According to r2SCAN+rVV10, an isolated slab with 7 metal-atom layers built from bulk P21/c ZrO2 in the (011) orientation (uncovered surfaces) (remark: not checked against measurements) has an effective co-ordination number of cation layer 1, counting inwards from the face whose vacuum level is higher of 4.6, an effective co-ordination number of cation layer 2, counting inwards from the face whose vacuum level is higher of 6.2, an effective co-ordination number of cation layer 3, counting inwards from the face whose vacuum level is higher of 6.8, an effective co-ordination number of cation layer 4, counting inwards from the face whose vacuum level is higher of 6.7, an effective co-ordination number of cation layer 5, counting inwards from the face whose vacuum level is higher of 6.8 and an effective co-ordination number of cation layer 6, counting inwards from the face whose vacuum level is higher of 6.4.

According to r2SCAN+rVV10, a freestanding Hf0.5Zr0.5O2 membrane with (010) faces and 2 cation layers, derived from the polar oIII polymorph (Pca2_1) (c-axis polarization, alternating hafnium and zirconium planes, H2O uptake of 2 per 27 Å² per side) (remark: not checked against measurements) has an effective coordination number in cation layer 1 from the surface, averaged over both faces of 6.7.

At the r2SCAN+rVV10 level, a freestanding HfO2 membrane with (011) faces and 6 cation layers, derived from the polar oIII polymorph (Pca2_1) (P_s along c, 1 × (OH⁻ on the + face, H⁺ on the − face) adsorbed per cell of area 37 Å²) (remark: not checked against measurements) shows a CN_eff (cation layer 1 from the polarization's positive face) of 5.6, a CN_eff (cation layer 2 from the polarization's positive face) of 6.5, a CN_eff (cation layer 3 from the polarization's positive face) of 6.8, a CN_eff (cation layer 4 from the polarization's positive face) of 6.7, a CN_eff (cation layer 5 from the polarization's positive face) of 6.9 and a CN_eff (cation layer 6 from the polarization's positive face) of 5.3.

According to r2SCAN+rVV10, a self-standing TiO2(100) film of 6 cationic layers derived from the bulk brookite structure (9.2 × 5.4 × 5.1 Å cell setting, surface peroxide formed by adding 1 O per face per 28 Å² cell) (remark: not checked against measurements) has an effective coordination number in cation layer 1 from the surface, averaged over both faces of 5.3, an effective coordination number in cation layer 2 from the surface, averaged over both faces of 5.9 and an effective coordination number in cation layer 3 from the surface, averaged over both faces of 5.8.